Calculated properties

* tetragonal InZr4Cu (space group P4/mmm, #123): GGA-PBEsol electronic density of states near the Fermi level (within about 0.4 eV) 0.847 states/eV per atom, max. Γ phonon freq. (computed cell) 208.3 cm⁻¹
* monoclinic HfNbSe4 (space group P2/m, #10): r2SCAN meta-GGA electronic density of states near the Fermi level (within about 0.4 eV) 0.436 states/eV per atom
* cubic In4Co4BiSb3 (space group P-43m, #215), uniaxial [110] strain of +1%: r2SCAN meta-GGA electronic density of states near the Fermi level (within about 0.4 eV) 0.749 states/eV per atom, strain energy 0.613 meV atom⁻¹, longitudinal stress in uniaxial tension (+) or compression (−) 0.995 GPa
* orthorhombic Ta2NbCN2 (space group Imm2, #44): N12 electronic density of states near the Fermi level (within about 0.4 eV) 0.242 states/eV per atom